α-cristobalite SiO2(101) with 2.4 OSiMe3 and 2.4 OH per nm², O atom (in a molecule with no bond to the surface; bonded to C; accepting 2 H bonds from O) of intact adsorbed acetylacetone (enol), coverage 0.61 per nm² by r2SCAN on r2SCAN+rVV10 geometries (remark: one of several forms of this termination; at best metastable, as a reacted form is lower) -> net Bader charge of the oxygen atom in the ground state -1.21 e, O Bader charge (core-hole state, incl. hole charge) -0.73 e, adsorbate Bader electron gain in the core-hole state (overstates charge transfer) 0.10